DFT results

| formula | space group | case | functional | remark | 600 K Seebeck coefficient when doped to 1e+18 carriers per cubic centimeter [μV K⁻¹] | 600 K Seebeck coefficient when doped to 1e+19 carriers per cubic centimeter [μV K⁻¹] | 600 K Seebeck coefficient when doped to 1e+20 carriers per cubic centimeter [μV K⁻¹] | 600 K Seebeck coefficient when doped to 1e+21 carriers per cubic centimeter [μV K⁻¹] |
|---|---|---|---|---|---|---|---|---|
| RhSeF | P3m1 | electrons | r²SCAN + SOC | The undoped crystal's own electrons and holes change the coefficient by 10 μV/K or more up to 10¹⁸ per cm³ at 900 K, and the second set's often at heavier doping and lower temperature too. Those values hang on the gap, and on giving electrons and holes the same relaxation time. r2SCAN usually makes a gap too narrow. HSE06 gives these bands a gap of 1.67 eV | -662 | -465 | -277 | -138 |